{"compound": "hexagonal KPb2PCl2", "space_group": "P-6m2", "system": "4 GPa", "method": "PBE+D3(BJ)", "remark": "without LO-TO splitting", "highest phonon wavenumber at q = 0 (without LO–TO splitting) [1/cm]": 265}
{"compound": "tetragonal Al3As2Sb", "space_group": "I-4m2", "system": "(001) plane strained biaxially by +2%", "method": "PBE", "lowest zone-center optical phonon frequency (negative if imaginary) [1/cm]": 73.39}